First-principles data

GaCr$_{5}$Se$_{8}$ (C2/m)
functional: r²SCAN
atomic volume: 21.4 Å³ per atom

K$_{2}$Ga$_{2}$As$_{2}$O$_{7}$ (P$\bar{3}$m1)
functional: r²SCAN shifted to the HSE06 gap
ordinary refractive index at 589 nm: 1.73
n (E ∥ c, λ = 589 nm): 1.68